Crystal  Symmetry  System  Functional  Remark  Result
Si2Cl6 on Co/Si-terminated CoSi(100) with 2.6 preadsorbed CH2CHCH2 per nm²  -  1.17 nm² cell  RPBE//rev-vdW-DF2  the same calculation in rev-vdW-DF2 missed its lab check on clean surfaces; it may split as it lands  adsorption energy (negative if bound) 0.85 eV
corundum-type Ga2O3  -  magnesium interstitial, charge +2, no free-carrier scattering, 1e20 defects/cm³, averaged over directions  HSE06 (partly with r2SCAN force constants) + T-matrix and Boltzmann transport  the same calculation in r2SCAN missed its lab check on dopants that give free carriers; the defect's scattering is probably a little low  lattice thermal conductivity at 300 K (free paths limited by boundaries to 20 nm) 4.88 W/(m K); lattice thermal conductivity at 300 K (free paths limited by boundaries to 100 nm) 7.05 W/(m K); lattice thermal conductivity at 300 K (free paths limited by boundaries to 1000 nm) 10.1 W/(m K)
hexagonal SiC  P6_3mc  cleavage along the (01-12) plane, 4H polytype, a corrugated cut whose sides interlock by 0.10 Å, with C outermost on one side and Si on the other  r²SCAN  -  rigid separation energy (at a rigid opening of 1.05 Å) 5.931 J/m²; rigid separation energy (at a rigid opening of 1.4 Å) 7.411 J/m²; rigid separation energy (at a rigid opening of 1.9 Å) 8.357 J/m²; rigid separation energy (at a rigid opening of 2.6 Å) 8.772 J/m²; rigid separation energy (at a rigid opening of 3.6 Å) 8.910 J/m²
gaseous HfHCl  -  name: chlorohydridohafnium  binary-encounter-Bethe (BEB) theory on G0W0 levels//ωB97X-D3(BJ)  not checked against measurements; spin-contaminated  total electron-impact ionization cross section at 50 eV 9.73 Å²; total electron-impact ionization cross section at 70 eV 9.69 Å²; total electron-impact ionization cross section at 100 eV 9.00 Å²; total electron-impact ionization cross section at 200 eV 6.74 Å²; total electron-impact ionization cross section at 500 eV 3.80 Å²; total electron-impact ionization cross section at 1000 eV 2.27 Å²
amorphous indium-zinc oxide (2:1 In:Zn)  -  In atom (bonded to 6 O at 2.17 to 2.42 Å), defect-free, quenched sample 7  LAK on r2SCAN geometries  such values missed their lab check, which had only other elements; a learned potential made the glass  quadrupole coupling C_Q of ¹¹⁵In -152 MHz
monoclinic HfO2  P2_1/c  magnesium–tin complex (Mg(Hf)–Sn(Hf)), charge -1, spin 1/2, about C1 symmetry, nucleus: O with 3 Hf at 2.03 to 2.16 Å, 2.81 Å from the atom with the most spin  DD-PBE0 on HSE06 geometries  this charge is never the stable one  isotropic ¹⁷O hyperfine coupling a -6.70 MHz; axial ¹⁷O hyperfine coupling b (A∥ = a + 2b) -7.02 MHz; quadrupole coupling eQVzz/h of ¹⁷O -1.10 MHz; net spin on the atom (in its Voronoi cell) 0.039 electrons
La2Si2O7 with an amorphous structure  -  one Ar atom, at one cell's bottleneck, in a ring of 2 La, 2 Si and 4 O atoms, centred 1.89 Å from the nearest atom of the undisturbed glass, closest contact Ar to O 2.49 Å  r2SCAN on r2SCAN+rVV10 geometries  not checked against measurements; a learned potential made the glass; bonds of the glass change  barrier to permeation (highest point of the easiest path through the glass, relative to the free gas) 3.12 eV; barrier to diffusion (highest point of the easiest path through the glass, relative to the lowest site) 2.42 eV
diamond-cubic Ge  Fd-3m  Bi on Ge's site next to C on Ge's site, in its lowest form at each charge  HSE  -  change in formation energy at a hydrostatic volume change of -1.5% (charge +1, Fermi level at the valence band top) -69 meV; change in formation energy at a hydrostatic volume change of +1.5% (charge +1, Fermi level at the valence band top) 66 meV; change in formation energy at -2% biaxial strain in the (001) plane in the most favourable orientation (charge +1, Fermi level at the valence band top) -29 meV; change in formation energy at +2% biaxial strain in the (001) plane in the most favourable orientation (charge +1, Fermi level at the valence band top) 283 meV; change in formation energy at -1% strain under uniaxial stress along [110] in the most favourable orientation (charge +1, Fermi level at the valence band top) 30 meV; change in formation energy at +1% strain under uniaxial stress along [110] in the most favourable orientation (charge +1, Fermi level at the valence band top) 63 meV
the reaction AlH2(Me-amd)* → AlH2* + Me-amd* on Al/Cu-terminated θ-CuAl2(101)  -  Me-amd: N,N'-dimethylacetamidinate  harmonic transition-state theory on rev-vdW-DF2  this method missed its lab check on barriers  log10 of the forward rate constant in s⁻¹ (200 °C) 9.9; log10 of the forward rate constant in s⁻¹ (300 °C) 10.5; log10 of the forward rate constant in s⁻¹ (400 °C) 10.9; log10 of the backward rate constant in s⁻¹ (300 °C, per site at unit coverages) 12.0; log10 of the reaction probability per collision from the gas (300 °C) 0.0
ordered Hf0.5Zr0.5O2  P-1  tungsten interstitial, an ordered alloy, in the growth that favours it most, with chemical potentials relative to the elements of 0 eV for W  r2SCAN with HSE06 band edges  a lower state may be missing; not checked against measurements  formation energy with Fermi level at valence band top (charge -1) 11.82 eV; formation energy with Fermi level at valence band top (charge -2) 16.50 eV
loss of one H atom from adsorbed HCOOH to the Mo(321) surface, leaving COOH* and H*, at a C6H6 precoverage of 1.2 per nm²  -  1.67 nm² cell  RPBE//rev-vdW-DF2  the clean surface's cell may differ in width  energy of the transition state less that on the clean surface, both relative to the gas -0.02 eV
tetragonal GeO2  -  gold substituting for germanium, net spin 1 μB at charge 0 and 2 μB at charge -1  HSE  such values missed their lab check  emission width at 0 K (hole capture at charge -1) 0.65 eV
amorphous indium-zinc oxide (1:2 In:Zn)  -  O atom (neighbours Zn at 1.92 Å (which has 4 O), Zn at 1.94 Å (4 O), In at 2.09 Å (5 O), Zn at 2.10 Å (5 O)), defect-free, quenched sample 4, 1 eV broadening, energy scale calibrated to ZnO's measured peak  LAK with a full core hole on r2SCAN geometries  not checked against measurements; a learned potential made the glass  peak cross-section of the O K-edge absorption (1st of 3 peaks) 1.13 Mb; peak cross-section of the O K-edge absorption (2nd of 3 peaks) 0.65 Mb; peak cross-section of the O K-edge absorption (3rd of 3 peaks) 0.39 Mb
bare, unpassivated (100) TiN  -  surface Ti atom (bonded to 5 N, and to N of the adsorbate; level with the adsorbate-free surface's top heavy atom; one of 2 alike) beside the adsorbed product of the step Zr(NMe2)4 → Zr(NMe2)3* + NMe2*, coverage 0.86 per nm²  r2SCAN ΔSCF on r2SCAN+rVV10 geometries  its lab check passed, but had no case like this; the program warned about the relaxation's electronic state; its calibration, in a metal, may not carry over; the product may have lower forms  core-level Ti 2p3/2 binding energy (from the Fermi level, calibrated to one measured line) 454.72 eV
amorphous 2:1:1 indium-gallium-zinc oxide  -  O atom (neighbours Zn at 1.96 Å (which has 4 O), In at 2.12 Å (6 O), In at 2.22 Å (6 O), In at 2.32 Å (5 O); 2.15 Å from the defect) at an O vacancy (charge 0; the missing O was bonded to 3 In and 1 Zn; nearest metals In at 1.8 Å, Zn at 2.1 Å, In at 2.3 Å, In at 2.3 Å and Ga at 3.3 Å)  LAK on r2SCAN geometries  such values missed their lab check; a learned potential made the glass  quadrupole coupling C_Q of ¹⁷O -2.59 MHz; field-gradient asymmetry η 0.70
Si(100)-2×1 saturated with one OH and one H per dimer (OH groups aligned on one side of the row)  -  band of the N-C stretch of CH2 bonded to C and N (mixed with the C-C stretch of CH3 bonded to C; the lower in wavenumber of 2 such; one mode per cell) at the reacting site after the step O-H* + Hf(NEtMe)4 → O-Hf(NEtMe)3* + HNEtMe, 1.2 nm² cell  r2SCAN+rVV10  not checked against measurements; the product may have lower forms  infrared intensity (per cell, field normal to the surface) 1.2 km/mol